Crystal	Symmetry	Case	Functional	Remark	Calculated bandgap energy [eV]	observed
AsO2SZr4	P-6m2	-	DFT-r2SCAN	-	0.00	-
N2Sc3Sn2Ti	P3m1	-	DFT-HSE06	-	0.00	-
ordered HfSe1.5Te0.5	P3m1	uniaxial strain ∥ [1-100]: -0.75%	HSE06+D3(BJ)	-	0.00	-
BHf3N	R3m	-	HISS	-	0.00	-
P4Te3	R-3m	-	DFT-HSE06	doubtful: it relaxed to a cell whose proportions differ from the given one's by over 8%	0.00	-
cadmium monoxide (CdO)	I4/m	-	CAM-B3LYP	-	4.43	CdO (Fm-3m): optical gap 2.3 eV (undoped)
magnesium indium telluride (MgIn2Te4)	I-42m	-	DFT-HSE06	-	1.51	-
CuMoNiTi3	I4/mmm	-	PBEsol+DMFT	-	0.00	-
ordered Si0.75Ge0.25O2	P2	-	DFT-HSE06	-	6.40	-
ordered CaZn0.5Cd1.5GaAl	C2	-	DFT-HSE06	-	0.00	-
AlAsB2P2	Imm2	+1% biaxial strain in (100), no Poisson relaxation	rSCAN	-	0.43	-
MgSn2S2Se	I4/mmm	on the lattice of MgPb2S2Se	DFT-HSE06	-	1.06	-
ordered K0.75Rb0.25Cl	Cmmm	-	DD-PBE0	-	8.76	-
BaSe2	C2/c	-	vdW-DF3-opt2	-	0.55	-
CsLiCdS2	I-4m2	-	DFT (LDA)	-	1.88	-
BiGaIn3P3	Pmm2	-	DFT-r2SCAN	-	0.00	-